Computed values

Formula	Space group	Functional	Remark	Formation energy from the elements [eV per atom]	experiment
cubic antiperovskite AuCa3N	-	r2SCAN meta-GGA	-	-0.85	-
HfSeH2	R3m	DFT (PBEsol)	-	-0.85	-
As7Ge4N	R3	vdW-DF2	-	0.28	-
MoSiV2	P4_2/mmc	DFT-LDA	doubtful: it includes the strain energy of another functional's geometry	-0.50	-
BaHLiSe	P4/nmm	DFT-LDA	-	-1.17	-
YCoH6	R-3m	GAM	-	0.00	-
K2NiF4-type Ba2O4Ru	-	r2SCAN meta-GGA	-	-2.27	-
calcium indium oxide (CaIn2O4)	Fd-3m	HSE06 hybrid DFT	-	-2.04	-
CsScTe2	C2/c	r2SCAN meta-GGA	-	-1.40	-
Ag3NO3Se	R3c	r2SCAN meta-GGA	-	-0.10	-
BiCsHY	P3m1	PET-MAD-S 1.6 (machine-learned potential)	-	-0.60	-
Ni2RuW	I4/mmm	LAK	-	0.10	-
In5Mg3Pd4	P-43m	r2SCAN+rVV10	-	-0.47	-
AlCuY2	Fm-3m	r2SCAN meta-GGA	-	-0.33	-
MgSe2Sr	R3m	r2SCAN meta-GGA	-	-1.79	-
Al2Hf2O7	C2/m	HSE06 hybrid DFT	-	-3.17	-
Ca2NiPtIn4	Amm2	HSE06 hybrid DFT	-	-0.61	-
Y2Zn	P4/mmm	DFT (PBEsol)	-	-0.23	-
Pb4S3Te	Cmmm	LAK	-	-0.68	-
chalcopyrite AGS	I-42d	AM05	doubtful: it includes the strain energy of another functional's geometry	-0.47	formation enthalpy = -302.8 kJ/mol (298 K, EMF)
Na2S2SeTeY2	Amm2	HSE06 hybrid DFT	-	-1.79	-
In4Ga2AsP3Sb2	P1	DFT (PBEsol)	-	-0.16	-
Pt3V5	P-4m2	PET-MAD-S 1.6 (machine-learned potential)	-	-0.49	-
F6RhSb	R-3	SevenNet-0 (machine-learned potential)	-	-1.88	-